According to HISS, the neutral carbon interstitial (C_i) in La3Cu4P4 (space group #71) (33-atom cell) has a mean density of states in a window of roughly ±0.4 eV centred on E_F of 0.218 states/eV per atom.

According to r²SCAN, Sc3In3Al2N8 (space group #156) has a lattice parameter along the a axis of 6.866 Å and a cell parameter along the c axis of 5.365 Å.